DFT results

Ni2CuAl4 (R-3m), (11-20) face, 8.1 Å film / optB88-vdW / density of states within about 0.2 eV of the Fermi level: 0.454 states/eV per atom
Mg5Bi (P-62m), (10-10) face, 19.2 Å film / AM05 / density of states within about 0.2 eV of the Fermi level: 0.492 states/eV per atom
V4Pd (Fmmm), (010) face, 8.5 Å film / r2SCAN+D3(BJ)-ATM / density of states within about 0.2 eV of the Fermi level: 1.103 states/eV per atom
NbW2AlN4 (P3m1), (11-20) surface, 7.5 Å film / r2SCAN+SOC / density of states within about 0.2 eV of the Fermi level: 0.181 states/eV per atom